Computed values

gas-phase dissociative ionization e⁻ + Hguan → guan + H⁺ + 2 e⁻, parent molecule: N,N'-diisopropyl-N'',N''-dimethylguanidine, guan: the neutral radical of the N,N'-diisopropyl-2-dimethylamidoguanidinato ligand by r2SCAN-D4//ωB97X-D3(BJ) → thermochemical onset at 0 K 17.50 eV
indium-doped HfO2, monoclinic P21/c polymorph, 18.8% cation-site substitution, 4.69% of O sites vacant as compensation, no applied stress, one SQS realization with cell contents Hf26In6O61 by HSE06 on r2SCAN+rVV10 geometries (remark: not checked against measurements) → total energy relative to the ferroelectric orthorhombic phase (Pca21) -64.4 meV per formula unit